DFT results

adsorbed CF2 on a bare monoclinic HfO2 (-111) surface, coverage 0.76 per nm², reacted: split into CF (on Hf and O) and F (on Hf), 1 C-F bond opened | RPBE-D3//r²SCAN+rVV10 (remark: not checked against measurements; other products may be lower) | reactive adsorption energy from the gas (negative if exothermic): -2.87 eV
N2O at the mono-H-terminated Si(111) surface, one H per topmost Si, coverage 0.87 per nm², reacted: split into N2 (unbound) and O (on Si), 1 N-O bond opened | RPBE-D3//r²SCAN+rVV10 (remark: not checked against measurements; other products may be lower) | reactive adsorption energy from the gas (negative if exothermic): -3.18 eV
SiCl4 on GaN(0001) with F:top-Ga = 3:4, coverage 0.95 per nm², reacted: split into SiCl3 (on F) and Cl (on Ga), 1 Si-Cl bond opened | RPBE-D3//r²SCAN+rVV10 (remark: not checked against measurements; the slab has an unscreened polarization field; other products may be lower) | reactive adsorption energy from the gas (negative if exothermic): -1.28 eV
H2O2 adsorbed on a freestanding MoS2 monolayer with one S vacancy per 16 top-layer S sites, coverage 0.72 per nm², reacted: split into O (on Mo) and OH2 (unbound), 1 O-O and 1 O-H bonds opened and 1 O-H bond formed | rev-vdW-DF2//r²SCAN+rVV10 (remark: not checked against measurements; other products may be lower) | reactive adsorption energy from the gas (negative if exothermic): -5.49 eV
AlMe3 adsorbed on GaAs(100)-(2×2), ending in As-S pairs, coverage 0.78 per nm², reacted: split into AlC2H6 (on As and S) and CH3 (on As), 1 Al-C bond opened | rev-vdW-DF2//r²SCAN+rVV10 (remark: not checked against measurements; counts from the monomer, though the vapour can be largely dimers; other products may be lower) | reactive adsorption energy from the gas (negative if exothermic): -1.40 eV
Br2 on an otherwise clean Co(0001) surface, coverage 1.19 per nm², reacted: split into 2 × Br (on Co), 1 Br-Br bond opened | vdW-DF2 (remark: the same calculation in r2SCAN+rVV10 missed its lab check) | reactive adsorption energy from the gas (negative if exothermic): -3.64 eV
Mo(C6H6)2 on p(2×2)-O/Ru(0001), 0.25 ML O in hcp hollows, coverage 0.99 per nm², reacted: split into MoC6H6 (on O and Ru) and C6H6 (unbound), 6 Mo-C bonds opened | r²SCAN+rVV10 (remark: not checked against measurements; other products may be lower) | reactive adsorption energy from the gas (negative if exothermic): -2.84 eV
SF6 adsorbed on bare AlN(10-10), coverage 1.08 per nm², reacted: split into SF3 (on N) and 3 × F (on Al), 3 S-F bonds opened | ωB97M-V//r²SCAN+rVV10 (remark: not checked against measurements; other products may be lower) | reactive adsorption energy from the gas (negative if exothermic): -5.55 eV
SiMe3Cl adsorbed on bare monoclinic ZrO2(-111), coverage 0.75 per nm², reacted: split into SiC3H9 (on O) and Cl (on Zr), 1 Si-Cl bond opened | RPBE-D3//r²SCAN+rVV10 (remark: not checked against measurements; other products may be lower) | reactive adsorption energy from the gas (negative if exothermic): -1.95 eV
TiCl4 adsorbed on bare bixbyite In2O3(111), coverage 0.56 per nm², reacted: split into TiCl3 (on In and O) and Cl (on In), 1 Ti-Cl bond opened | rev-vdW-DF2//r²SCAN+rVV10 (remark: not checked against measurements; other products may be lower) | reactive adsorption energy from the gas (negative if exothermic): -2.55 eV
AlMe2(OiPr) adsorbed on Mo(110), with half a layer of O in threefold hollows (2×1), coverage 0.89 per nm², reacted: split into AlC4H10O (on Mo and O) and CH3 (on Mo), 1 Al-C bond opened | r²SCAN+rVV10 (remark: not checked against measurements; counts from the monomer, though the vapour can be largely dimers; other products may be lower) | reactive adsorption energy from the gas (negative if exothermic): -3.25 eV
H2O2 adsorbed on bare Ti(0001), coverage 0.84 per nm², reacted: split into 2 × OH (on Ti), 1 O-O bond opened | vdW-DF2 (remark: the same calculation in r2SCAN+rVV10 missed its lab check) | reactive adsorption energy from the gas (negative if exothermic): -8.78 eV
Mo(C6H6)2/Cu2O(111) adsorption system with a bare substrate, coverage 0.81 per nm², reacted: split into MoC6H6O (with O from the surface, on O) and C6H6 (on Cu), 6 Mo-C bonds opened | RPBE-D3//r²SCAN+rVV10 (remark: not checked against measurements; other products may be lower) | reactive adsorption energy from the gas (negative if exothermic): -3.86 eV
atomic S adsorbed on α-cristobalite SiO2(101) with 2.4 OSiMe3 and 2.4 OH per nm², coverage 0.61 per nm², reacted: CH3S (with CH3 from the surface, on Si) | HSE06-D3//r²SCAN+rVV10 (remark: not checked against measurements; one of several forms of this termination; other products may be lower) | reactive adsorption energy from the gas (negative if exothermic): -3.32 eV
B2H6 adsorbed on bare RuAl(110), coverage 1.00 per nm², reacted: split into B2H4 (on Ru) and 2 × H (on Ru), 3 B-H bonds opened | RPBE (remark: the same calculation in r2SCAN+rVV10 missed its lab check; other products may be lower) | reactive adsorption energy from the gas (negative if exothermic): -2.16 eV
SiH4 on the clean W-terminated WC(0001) surface, coverage 1.14 per nm², reacted: split into SiH3 (on W) and H (on W), 1 Si-H bond opened | rev-vdW-DF2 (remark: the same calculation in r2SCAN+rVV10 missed its lab check; other products may be lower) | reactive adsorption energy from the gas (negative if exothermic): -3.35 eV
ClF3/MgO(100) adsorption system with a bare substrate, coverage 0.71 per nm², reacted: split into F2Cl (on Mg) and F (on Mg), 1 Cl-F bond opened | ωB97M-V//r²SCAN+rVV10 (remark: not checked against measurements; other products may be lower) | reactive adsorption energy from the gas (negative if exothermic): -1.32 eV
SiMe3(OEt) adsorbed on bare θ-TaN(0001), ending in Ta, coverage 1.12 per nm², reacted: split into SiC4H11O (on Ta), CH2 (on Ta) and H (on Ta), 1 Si-C and 1 C-H bonds opened | vdW-DF2 (remark: the same calculation in r2SCAN+rVV10 missed its lab check; the surface is metastable, as it has a lower form; other products may be lower) | reactive adsorption energy from the gas (negative if exothermic): -2.91 eV
AlHMe2 adsorbed on bare α-Al2O3(0001), coverage 0.73 per nm², reacted: split into AlCH3 (on O), H (on Al) and CH3 (on Al), 1 Al-H and 1 Al-C bonds opened | r²SCAN+rVV10 (remark: not checked against measurements; counts from the monomer, though the vapour can be largely dimers) | reactive adsorption energy from the gas (negative if exothermic): -4.42 eV
H2S adsorbed on OH-terminated amorphous InGaZnO4 (6.9 OH nm⁻²), coverage 0.86 per nm², reacted: split into SH (on Zn) and H (on O), 1 S-H bond opened | rev-vdW-DF2//r²SCAN+rVV10 (remark: not checked against measurements; one small patch, and a learned potential made the glass; the surface is metastable, as it has a lower form; other products may be lower) | reactive adsorption energy from the gas (negative if exothermic): -1.07 eV
RuCpEt(CO)2 adsorbed on amorphous Si3N4 with 4.3 NH2 and 4.3 NH per nm², coverage 0.86 per nm², reacted: 1 of its C on 1 N, 1 of its O on 1 Si, inserted into a surface bond, and in the surface 1 Si-N bond opened | HSE06-D3//r²SCAN+rVV10 (remark: not checked against measurements; one small patch, and a learned potential made the glass; the surface is metastable, as it has a lower form; other products may be lower) | reactive adsorption energy from the gas (negative if exothermic): -1.13 eV
NF3* on hexagonal La2O3(0001) hydroxylated to 10.0 OH per nm², coverage 0.83 per nm², reacted: split into NF2 (unbound) and F (on La), 1 F-N bond opened | HSE06-D3//r²SCAN+rVV10 (remark: not checked against measurements; one of several forms of this termination; the surface is metastable, as it has a lower form; other products may be lower) | reactive adsorption energy from the gas (negative if exothermic): -0.35 eV
SiH4 adsorbed on fluorinated rutile TiO2(110), with 5.2 terminal F and 5.2 bridging F per nm², coverage 0.87 per nm², reacted: split into SiH2F2 (with F2 from the surface, unbound) and H2 (unbound), 2 Si-H bonds opened and 1 H-H bond formed | rev-vdW-DF2//r²SCAN+rVV10 (remark: not checked against measurements; electrons probably enter the slab's conduction band, so it's sensitive to the cell and method; depends on the slab's thickness; the surface is metastable, as it has a lower form; other products may be lower) | reactive adsorption energy from the gas (negative if exothermic): -2.35 eV
ethanethiol on the clean Ni(111) surface, coverage 1.20 per nm², reacted: split into C2H5S (on Ni) and H (on Ni), 1 S-H bond opened | vdW-DF2 (remark: the same calculation in r2SCAN+rVV10 missed its lab check; other products may be lower) | reactive adsorption energy from the gas (negative if exothermic): -1.41 eV